- TiGe (titanium germanide) [No. 216], on the lattice of SnGe: DFT-HSE06 theoretical smallest direct gap 0.909 eV
- Sc2TaNbO8 (scandium tantalum niobium oxide) [No. 82]: r2SCAN+D3(BJ)-ATM hole mass (harmonic mean over directions) 1.812 m_e